First-principles data

DFT (r2SCAN) run on rhombohedral Hf₂N₂Zr (space group #160) finished: modulus of rigidity = 137 GPa, tensile modulus = 339 GPa
DFT-PBEsol run on Rb3P6N11 (space group P4bm) finished: modulus of rigidity = 95 GPa, tensile modulus = 234 GPa
DFT-PBEsol run on LiGaTi2O6 (space group Cm) finished: modulus of rigidity = 49 GPa, tensile modulus = 129 GPa
DFT (r2SCAN) run on orthorhombic scandium monogermanide (space group #63) finished: modulus of rigidity = 64 GPa, tensile modulus = 157 GPa
DFT (r2SCAN) run on monoclinic AgHgInS₃SeZn (space group #7) finished: modulus of rigidity = 18 GPa, tensile modulus = 50 GPa
r²SCAN+rVV10 run on orthorhombic BaIn₂Te₄ (space group #66) finished: modulus of rigidity = 14 GPa, tensile modulus = 36 GPa
DFT (r2SCAN) run on rhombohedral C₄N₃Ta₃Ti₄ (space group #166) finished: modulus of rigidity = 211 GPa, tensile modulus = 514 GPa
r²SCAN+rVV10 run on monoclinic GaIrSe₃ (space group #12) finished: modulus of rigidity = 43 GPa, tensile modulus = 112 GPa
r²SCAN+rVV10 run on Ti3Ru3AsP2 (space group P-62m) finished: modulus of rigidity = 108 GPa, tensile modulus = 280 GPa
DFT (r2SCAN) run on tetragonal Nb₄O₇Ta₆ (space group #139) finished: modulus of rigidity = 104 GPa, tensile modulus = 275 GPa
r²SCAN+U run on T′-lanthanum cuprate finished: modulus of rigidity = 66 GPa, tensile modulus = 170 GPa; vs expt.: La2CuO4 (Cmce): shear modulus 62.92 GPa (ceramic, corrected to zero porosity), Young's modulus 152 GPa (ceramic, corrected to zero porosity)
DFT (r2SCAN) run on cubic CuN₈NbTi₆ (space group #225) finished: modulus of rigidity = 159 GPa, tensile modulus = 401 GPa
DFT (r2SCAN) run on Sc3As2Te (space group P63/mmc) finished: modulus of rigidity = 56 GPa, tensile modulus = 138 GPa
DFT (r2SCAN) run on orthorhombic AgCdGaSe₂Te (space group #20) finished: modulus of rigidity = 17 GPa, tensile modulus = 45 GPa
DFT (r2SCAN) run on hexagonal Al₃BC (space group #194) finished: modulus of rigidity = 141 GPa, tensile modulus = 324 GPa
DFT (r2SCAN) run on cubic CoLiSiZr (space group #216) finished: modulus of rigidity = 91.6 GPa, tensile modulus = 228 GPa